Calculated properties

Compound & Space group & System & Method & EPC constant λ \\
\hline
niobium gallium nitride (Nb$_{2}$GaN) & P6$_{3}$/mmc & spin-orbit: if heavy & linear response in r2SCAN & 0.41 \\